{"compound": "SiH3CH3 adsorbed on Co/Si-terminated CoSi(100) precovered with 1.3 iPr-amd per nm²", "system": "1.56 nm² cell, iPr-amd: N,N'-diisopropylacetamidinate", "method": "rev-vdW-DF2", "remark": "it may split as it lands", "minimum adsorbate–surface Si–Co distance [Å]": 2.21, "nearest-neighbour distance from adsorbate Si to surface Si [Å]": 2.54, "minimum adsorbate–surface H–Co distance [Å]": 1.53, "minimum adsorbate–surface H–Si distance [Å]": 1.75, "length of the C–H bond in the adsorbed state [Å]": 1.10, "length of the C–Si bond in the adsorbed state [Å]": 1.89}